Computed values

transition-state theory on HSE06-D3(BJ)//r2SCAN+rVV10 with a ωB97M-V cluster correction gives the reaction AsH3(g) → AsH2* + H* (dissociative adsorption) at two bonded surface atoms (bare Ge and bare Ge) on H/Si(110) surface, H-covered everywhere but the reaction site (lateral cell area of 1.25 nm²) (remark: r2SCAN+rVV10 missed its lab check on barriers) a log10 of the rate constant in s⁻¹ from the adsorbed state at 800 °C of 8.6 and a log10 of the rate constant in s⁻¹ from the adsorbed state at 1000 °C of 9.2. transition-state theory on ωB97M-V//r2SCAN+rVV10 predicts that the reaction CH3* + H* → CH4(g) (recombinative desorption) at neighbouring atoms of two dimers in one row (Si-CH3 and Si-H) on H/Si(001)-(2×1), H-covered everywhere but the reaction site (lateral cell area of 2.36 nm²) (remark: r2SCAN+rVV10 missed its lab check on barriers; a state with two lone dangling bonds may have a lower, spin-polarized form) has a log10 of k in 1/s for the activated step at a temperature of 400 °C of -11.9, a log10 of k in 1/s for the activated step at a temperature of 600 °C of -6.1, a log10 of k in 1/s for the activated step at a temperature of 800 °C of -2.5 and a log10 of k in 1/s for the activated step at a temperature of 1000 °C of 0.0.